Task: estimate the r2SCAN+rVV10 result for tetragonal Rh9Co2Zn [P4/mmm].
Answer: density of states within about 0.4 eV of the Fermi level 1.028 states/eV per atom, spin polarisation near the Fermi level -24.25 % and largest spin moment on one atom 2.253 μB

Task: estimate the r2SCAN meta-GGA result for a neutral Cu-on-Co antisite (CuCo) in rhombohedral Co3Cu3S8 [R-3m] (28 atoms per supercell).
Answer: density of states within about 0.4 eV of the Fermi level 0.559 states/eV per atom

Task: estimate the AM05 result for a neutral Co-site vacancy (VCo) in hexagonal CoCuSn2 [P-6m2] (32 atoms per supercell).
Answer: density of states within about 0.4 eV of the Fermi level 0.695 states/eV per atom

Task: estimate the r2SCAN meta-GGA result for hexagonal MoMnGaC [P6_3mc].
Answer: density of states within about 0.4 eV of the Fermi level 0.465 states/eV per atom, spin polarisation near the Fermi level -25.57 % and largest spin moment on one atom 2.419 μB

Task: estimate the HSE12 result for cubic RuH [Fm-3m].
Answer: density of states within about 0.4 eV of the Fermi level 0.380 states/eV per atom

Q: What does MN15-L give for a Pt substitutional on Ti (PtTi) in 211 MAX phase Ti2AlC (6.25% Pt substitution)?
A: The density of states within about 0.4 eV of the Fermi level is 0.403 states/eV per atom.

Task: estimate the HSE06 hybrid DFT result for a neutral Rh-site vacancy (VRh) in tetragonal RuRhPt6 [P4/mmm] (32 atoms per supercell).
Answer: density of states within about 0.4 eV of the Fermi level 1.004 states/eV per atom

Task: estimate the BEEF-vdW result for a Nb substitutional on Ta (Nb_Ta) in rhombohedral Ta2V3Ni [R-3m] (substitution level 1/8).
Answer: density of states within about 0.4 eV of the Fermi level 1.147 states/eV per atom

Task: estimate the MS1 result for MnFeHfSi2 [I-4m2].
Answer: density of states within about 0.4 eV of the Fermi level 0.439 states/eV per atom, spin polarisation near the Fermi level -2.46 % and largest spin moment on one atom 2.654 μB

Task: estimate the rVV10 result for monoclinic SnPt2STe2Se3 [Cm] (remark: doubtful: it relaxed to a cell whose proportions differ from the given one's by over 8%).
Answer: density of states within about 0.4 eV of the Fermi level 0.262 states/eV per atom and energy of mixing from SnPt2SSe5 and SnPt2STe5 in the Cm structure 0.419 meV/atom

Task: estimate the HSE06 hybrid DFT result for Ti5P3 [P63/mcm].
Answer: density of states within about 0.4 eV of the Fermi level 0.606 states/eV per atom

Task: estimate the r2SCAN meta-GGA result for a neutral Mo vacancy (site 3 of 3) in W4Mo3CrC8 [Amm2] (32-atom cell).
Answer: density of states within about 0.4 eV of the Fermi level 0.285 states/eV per atom

Q: What does rVV10 give for a Br substitutional on Se (BrSe) (site 6 of 6) in trigonal HfZrPtSe6 [P3m1] (substitution level 1/24)?
A: The density of states within about 0.4 eV of the Fermi level is 0.286 states/eV per atom.

Task: estimate the OFR2 result for Cd substituting for Ag in MgAg2In [Fm-3m] (1 in 16) (remark: doubtful).
Answer: density of states within about 0.4 eV of the Fermi level 0.257 states/eV per atom

Q: What does OFR2 give for a Sn substitutional on P (SnP) in trigonal BaNbP2O8 [P-3m1] (substitution level 1/6)?
A: The density of states within about 0.4 eV of the Fermi level is 0.009 states/eV per atom.

Task: estimate the BLYP result for a P substitutional on O (PO) in cubic perovskite SrFeO3 [Pm-3m] (substitution level 1/24).
Answer: density of states within about 0.4 eV of the Fermi level 0.344 states/eV per atom, net spin moment of the cell 28.59 μB and largest spin moment on one atom 3.414 μB

Q: What does HISS give for tetragonal CaNiGa6 [P4/mmm]?
A: The density of states within about 0.4 eV of the Fermi level is 0.215 states/eV per atom.

Task: estimate the SCAN result for tetragonal HfNi2Si2 [I4/mmm].
Answer: density of states within about 0.4 eV of the Fermi level 0.539 states/eV per atom

Task: estimate the r2SCAN meta-GGA result for tetragonal La2Pd3AgGe4 [P-4m2].
Answer: density of states within about 0.4 eV of the Fermi level 0.457 states/eV per atom

Q: What does DFT (PBEsol) give for cubic ZrPtNi4 [F-43m]?
A: The density of states within about 0.4 eV of the Fermi level is 1.154 states/eV per atom, the shear modulus (Hill average) is 107.0 GPa, the Young's modulus (Hill average) is 277.3 GPa, the elastic constant C11 is 358.5 GPa, the elastic constant C12 is 160.6 GPa and the elastic constant C44 is 112.7 GPa.

Q: What does HSE03 give for a neutral Si-site vacancy (VSi) in rhombohedral La2CoSi [R3m] (28 atoms per supercell)?
A: The density of states within about 0.4 eV of the Fermi level is 0.876 states/eV per atom.

Task: estimate the HISS result for orthorhombic Ba2CuO3 [Immm] (remark: doubtful: a missing or small moment may come from starting with too little spin, or none).
Answer: density of states within about 0.4 eV of the Fermi level 0.092 states/eV per atom

Task: estimate the HSE06 hybrid DFT result for a neutral Sc-site vacancy (VSc) (12-fold site) in tetragonal Sc5InAl2 [I4/mcm] (32 atoms per supercell).
Answer: density of states within about 0.4 eV of the Fermi level 0.695 states/eV per atom

Q: What does DFT (PBEsol) give for a Cu substitutional on Co (CuCo) (site 3 of 5) in rhombohedral Co5Pd3 [R3m] (20% Cu substitution)?
A: The density of states within about 0.4 eV of the Fermi level is 1.064 states/eV per atom, the spin polarisation near the Fermi level is -62.79 %, the net spin moment of the cell is 8.006 μB and the largest spin moment on one atom is 1.946 μB.

Q: What does DFT (PBEsol) give for a neutral S-site vacancy (VS) (next to 3 Mo and 1 Y) in Chevrel-phase YMo6S8 (30 atoms per supercell)?
A: The density of states within about 0.4 eV of the Fermi level is 0.383 states/eV per atom.

Q: What does DFT (PBEsol) give for Au substituting for Cu in MgCuO2 [Cmme] (1 in 8)?
A: The density of states within about 0.4 eV of the Fermi level is 0.247 states/eV per atom.

Task: estimate the r2SCAN+SOC result for an In substitutional on Ag (InAg) in tetragonal Ba2AgZn4Ge3 [P-4m2] (substitution level 1/4).
Answer: density of states within about 0.4 eV of the Fermi level 0.294 states/eV per atom

Task: estimate the WC result for a Ga substitutional on Si (GaSi) (site 1 of 4) in rhombohedral SnSi4Ge5 [R3m] (substitution level 1/16).
Answer: density of states within about 0.4 eV of the Fermi level 0.091 states/eV per atom

Task: estimate the DFT (PBEsol) result for tetragonal TaVSi2As2 [P4mm].
Answer: density of states within about 0.4 eV of the Fermi level 0.289 states/eV per atom

Task: estimate the DFT-LDA result for a neutral native C interstitial (C_i) in monoclinic HfTa4VC4 [P2/m] (30 atoms per supercell).
Answer: density of states within about 0.4 eV of the Fermi level 0.386 states/eV per atom

Task: estimate the optB88-vdW result for a neutral Sc vacancy (4-fold site) in Sc4S3 [Cmmm] (28-atom cell).
Answer: density of states within about 0.4 eV of the Fermi level 0.572 states/eV per atom

Q: What does r2SCAN meta-GGA give for orthorhombic TaNb5Ru6 [Immm]?
A: The density of states within about 0.4 eV of the Fermi level is 0.665 states/eV per atom.